DFT results

the aqueous cleavage of the Ga-Sb bond of GaCl2(H2O)-SbH2 (a cluster model of GaSb) by HBr, 3 further explicit waters, etchant at 1 mol/L, its parts already together, a path on which the metal first binds the new group by ωB97M-V/SMD//B3LYP-D4 (remark: this method missed its lab check; the vibrations don't confirm a saddle; includes the metal's uptake of water; the metal may hold too few waters) -> relative electronic energy of TS3 (Ga-Sb scission, separated reactants set to zero) -11.3 kJ mol⁻¹
Ga-P bond oxidation in an aqueous medium with H₂O₂ as the oxidizing agent (GaP represented by a GaCl₂(H₂O)-PH₂ cluster), 3 further explicit waters, etchant at 1 mol/L, multistep oxidation by ωB97M-V/SMD//B3LYP-D4 (remark: this method missed its lab check; probably too high, as this functional overestimates saddles with a long O-O bond; includes the metal's uptake of water; the metal may hold too few waters) -> electronic energy of the third transition state relative to the separated reactants (P-O forms, Ga-P breaks, O-O breaks and H transfer) 51.2 kJ/mol
Ga-P bond oxidation in an aqueous medium with H₂O₂ as the oxidizing agent (GaP represented by a Ga(OH)₂(H₂O)-PH₂ cluster), no further explicit waters, etchant at 1 mol/L, multistep oxidation by ωB97M-V/SMD//B3LYP-D4 (remark: this method missed its lab check; probably too high, as this functional overestimates saddles with a long O-O bond; includes the metal's uptake of water; the metal may hold too few waters) -> electronic energy of the third transition state relative to the separated reactants (P-O forms, Ga-P breaks, O-O breaks and H transfer) 59.9 kJ/mol